Calculated properties

compound & system & functional & remark & intrinsic-atomic-orbital (IAO) charge of O (ground state) [e] \\
\hline
orthorhombic Hf0.5Zr0.5O2(100) slab supported on non-crystalline SiO2 & O atom (bonded to 2 Hf at 2.07 to 2.39 Å and 2 Zr at 2.21 to 2.26 Å; 2.3 Å from the defect's centre; 5.4 Å into the orthorhombic Hf0.5Zr0.5O2 from the interface) at an O vacancy (charge +2; 4.5 Å into the orthorhombic Hf0.5Zr0.5O2 from the interface) in a stack & DFT-HSE06 & one small model of the interface; the alloy is an ordered stand-in & -0.82 \\